{"formula": "Bi4SeS3I4", "sg": "Pm", "xc": "PET-MAD-S 1.6 (machine-learned potential)", "remark": "doubtful: the cell and its end members may not have kept one structure", "mixing energy relative to BiSI and BiSeI in the Pnma structure [meV atom⁻¹]": 1.917}